Computed values

monoclinic HfO2 (P21/c), defect pair of substitutional zirconium on the hafnium site and substitutional sulfur on the oxygen site, charge -1, spin 1/2, on the O site with 3 Hf at a mean 2.08 Å, about C1 symmetry, nucleus: Hf with 7 O at 2.05 to 2.27 Å, 3.16 Å from the atom with the most spin / PBEsol on HSE06 geometries (remark: hardly checked against measurements for such a metal; the isotropic part lacks core polarization) / isotropic ¹⁷⁷Hf hyperfine coupling a: -9.10 MHz / axial ¹⁷⁷Hf hyperfine coupling b (A∥ = a + 2b): 4.02 MHz